DFT results

Q: What does AMSET without the carriers' screening of phonons (r²SCAN's bands fitted to HSE06's, with spin-orbit coupling) give for MgHgSn2P4 (I-4)?
A: The AMSET electron drift mobility at T = 600 K is 440 cm² V⁻¹ s⁻¹, the maximum n-type power factor at 600 K (AMSET) is 7.8 μW/(cm K²), the S (AMSET, n$_{e}$ = 10¹⁹ cm⁻³, T = 600 K) is -135 μV K⁻¹, the peak n-type ZT at 600 K with an assumed lattice thermal conductivity is 0.36, the electron mobility μ$_{e}$ at 600 K along the second-highest-mobility axis (AMSET) is 454 cm² V⁻¹ s⁻¹ and the electron POP scattering rate at 600 K (undoped crystal) is 30.0 per ps.

Q: What does AMSET without the carriers' screening of phonons (r²SCAN's bands fitted to HSE06's, with spin-orbit coupling) give for Sr$_{2}$Sn (Pnma, No. 62) (temperature: 600, bands: hse06, carriers: electrons, doping: 19)?
A: The AMSET electron drift mobility at T = 600 K is 68 cm² V⁻¹ s⁻¹, the electron mobility μ$_{e}$ at 600 K along the second-highest-mobility axis (AMSET) is 34 cm² V⁻¹ s⁻¹, the Fröhlich scattering fraction for electrons in the impurity-free crystal at 600 K is 97 %, the electron POP scattering rate at 600 K (undoped crystal) is 88.0 per ps, the electron mobility at n = 10¹⁹ cm⁻³ and 600 K (AMSET) is 60 cm² V⁻¹ s⁻¹ and the electrical conductivity σ calculated with AMSET for 10¹⁹ cm⁻³ electron doping at 600 K is 97 S/cm.

Q: What does AMSET without the carriers' screening of phonons (r²SCAN's bands fitted to HSE06's, with spin-orbit coupling) give for Sr$_{3}$LaBi$_{3}$ (C2, No. 5)?
A: The AMSET electron drift mobility at T = 600 K is 4 cm² V⁻¹ s⁻¹, the maximum n-type power factor at 600 K (AMSET) is 7.2 μW/(cm K²), the S (AMSET, n$_{e}$ = 10¹⁹ cm⁻³, T = 600 K) is -134 μV K⁻¹, the peak n-type ZT at 600 K with an assumed lattice thermal conductivity is 0.38, the electron mobility μ$_{e}$ at 600 K along the second-highest-mobility axis (AMSET) is 2 cm² V⁻¹ s⁻¹ and the electron POP scattering rate at 600 K (undoped crystal) is 287.6 per ps.

Task: estimate the AMSET without the carriers' screening of phonons (r²SCAN's bands fitted to HSE06's, with spin-orbit coupling) result for SrPb4Se5 (P4/mmm).
Answer: AMSET electron drift mobility at T = 600 K 134 cm² V⁻¹ s⁻¹, maximum n-type power factor at 600 K (AMSET) 5.4 μW/(cm K²), S (AMSET, n$_{e}$ = 10¹⁹ cm⁻³, T = 600 K) -159 μV K⁻¹, peak n-type ZT at 600 K with an assumed lattice thermal conductivity 0.20, electron mobility μ$_{e}$ at 600 K along the second-highest-mobility axis (AMSET) 139 cm² V⁻¹ s⁻¹ and electron POP scattering rate at 600 K (undoped crystal) 111.1 per ps

Task: estimate the AMSET without the carriers' screening of phonons (r²SCAN's bands fitted to HSE06's, with spin-orbit coupling) result for 2H-BaNiO3 (P63/mmc) (temperature: 600, bands: hse06, carriers: electrons, doping: 19).
Answer: AMSET electron drift mobility at T = 600 K 1 cm² V⁻¹ s⁻¹, electron mobility μ$_{e}$ at 600 K along the second-highest-mobility axis (AMSET) 1 cm² V⁻¹ s⁻¹, Fröhlich scattering fraction for electrons in the impurity-free crystal at 600 K 99 %, electron POP scattering rate at 600 K (undoped crystal) 857.6 per ps, electron mobility at n = 10¹⁹ cm⁻³ and 600 K (AMSET) 1 cm² V⁻¹ s⁻¹ and electrical conductivity σ calculated with AMSET for 10¹⁹ cm⁻³ electron doping at 600 K 1 S/cm

Task: estimate the AMSET without the carriers' screening of phonons (r²SCAN's bands fitted to HSE06's, with spin-orbit coupling) result for InGaTe2 (Pm).
Answer: AMSET electron drift mobility at T = 600 K 123 cm² V⁻¹ s⁻¹, S (AMSET, n$_{e}$ = 10¹⁹ cm⁻³, T = 600 K) -313 μV K⁻¹, electron mobility μ$_{e}$ at 600 K along the second-highest-mobility axis (AMSET) 119 cm² V⁻¹ s⁻¹, electron POP scattering rate at 600 K (undoped crystal) 44.8 per ps, Fröhlich scattering fraction for electrons in the impurity-free crystal at 600 K 88 % and electrical conductivity σ calculated with AMSET for 10¹⁹ cm⁻³ electron doping at 600 K 147 S/cm

Q: What does AMSET without the carriers' screening of phonons (r²SCAN's bands fitted to HSE06's, with spin-orbit coupling) give for GeI$_{2}$ (P6$_{3}$/mmc, No. 194) (temperature: 600, bands: hse06, carriers: electrons, doping: 19)?
A: The AMSET electron drift mobility at T = 600 K is 9 cm² V⁻¹ s⁻¹, the electron mobility μ$_{e}$ at 600 K along the second-highest-mobility axis (AMSET) is 9 cm² V⁻¹ s⁻¹, the Fröhlich scattering fraction for electrons in the impurity-free crystal at 600 K is 97 %, the electron POP scattering rate at 600 K (undoped crystal) is 332.0 per ps, the electron mobility at n = 10¹⁹ cm⁻³ and 600 K (AMSET) is 8 cm² V⁻¹ s⁻¹ and the electrical conductivity σ calculated with AMSET for 10¹⁹ cm⁻³ electron doping at 600 K is 13 S/cm.

Task: estimate the AMSET without the carriers' screening of phonons (r²SCAN's bands fitted to HSE06's, with spin-orbit coupling) result for Ge$_{2}$Te$_{3}$ (P1, No. 1).
Answer: AMSET electron drift mobility at T = 600 K 10 cm² V⁻¹ s⁻¹, maximum n-type power factor at 600 K (AMSET) 6.8 μW/(cm K²), S (AMSET, n$_{e}$ = 10¹⁹ cm⁻³, T = 600 K) -442 μV K⁻¹, peak n-type ZT at 600 K with an assumed lattice thermal conductivity 0.36, electron mobility μ$_{e}$ at 600 K along the second-highest-mobility axis (AMSET) 8 cm² V⁻¹ s⁻¹ and electron POP scattering rate at 600 K (undoped crystal) 114.7 per ps

Task: estimate the AMSET without the carriers' screening of phonons (r²SCAN's bands fitted to HSE06's, with spin-orbit coupling) result for SrCaPbSe$_{3}$ (I4mm, No. 107) (temperature: 600, bands: hse06, carriers: electrons, doping: 19).
Answer: AMSET electron drift mobility at T = 600 K 38 cm² V⁻¹ s⁻¹, electron mobility μ$_{e}$ at 600 K along the second-highest-mobility axis (AMSET) 57 cm² V⁻¹ s⁻¹, Fröhlich scattering fraction for electrons in the impurity-free crystal at 600 K 97 %, electron POP scattering rate at 600 K (undoped crystal) 235.6 per ps, electron mobility at n = 10¹⁹ cm⁻³ and 600 K (AMSET) 37 cm² V⁻¹ s⁻¹ and electrical conductivity σ calculated with AMSET for 10¹⁹ cm⁻³ electron doping at 600 K 59 S/cm

Q: What does AMSET without the carriers' screening of phonons (r²SCAN's bands fitted to HSE06's, with spin-orbit coupling) give for YScTe2Se2 (P-1) (temperature: 600, bands: hse06, carriers: electrons, doping: 19)?
A: The AMSET electron drift mobility at T = 600 K is 84 cm² V⁻¹ s⁻¹, the Fröhlich scattering fraction for electrons in the impurity-free crystal at 600 K is 53 %, the electron POP scattering rate at 600 K (undoped crystal) is 76.8 per ps, the electron mobility at n = 10¹⁹ cm⁻³ and 600 K (AMSET) is 75 cm² V⁻¹ s⁻¹, the electrical conductivity σ calculated with AMSET for 10¹⁹ cm⁻³ electron doping at 600 K is 121 S/cm and the S (AMSET, n$_{e}$ = 10¹⁹ cm⁻³, T = 600 K) is -371 μV K⁻¹.

Task: estimate the AMSET without the carriers' screening of phonons (r²SCAN's bands fitted to HSE06's, with spin-orbit coupling) result for Na$_{2}$AgBi (Cmcm, No. 63) (temperature: 600, bands: hse06, carriers: electrons, doping: 19).
Answer: AMSET electron drift mobility at T = 600 K 109 cm² V⁻¹ s⁻¹, electron mobility μ$_{e}$ at 600 K along the second-highest-mobility axis (AMSET) 90 cm² V⁻¹ s⁻¹, Fröhlich scattering fraction for electrons in the impurity-free crystal at 600 K 96 %, electron POP scattering rate at 600 K (undoped crystal) 62.7 per ps, electron mobility at n = 10¹⁹ cm⁻³ and 600 K (AMSET) 80 cm² V⁻¹ s⁻¹ and electrical conductivity σ calculated with AMSET for 10¹⁹ cm⁻³ electron doping at 600 K 129 S/cm

Q: What does AMSET without the carriers' screening of phonons (r²SCAN's bands fitted to HSE06's, with spin-orbit coupling) give for Tl$_{3}$InTeSe$_{3}$ (Cm, No. 8) (temperature: 600, bands: hse06, carriers: electrons, doping: 19)?
A: The AMSET electron drift mobility at T = 600 K is 40 cm² V⁻¹ s⁻¹, the electron mobility μ$_{e}$ at 600 K along the second-highest-mobility axis (AMSET) is 40 cm² V⁻¹ s⁻¹, the Fröhlich scattering fraction for electrons in the impurity-free crystal at 600 K is 98 %, the electron POP scattering rate at 600 K (undoped crystal) is 155.4 per ps, the electron mobility at n = 10¹⁹ cm⁻³ and 600 K (AMSET) is 36 cm² V⁻¹ s⁻¹ and the electrical conductivity σ calculated with AMSET for 10¹⁹ cm⁻³ electron doping at 600 K is 57 S/cm.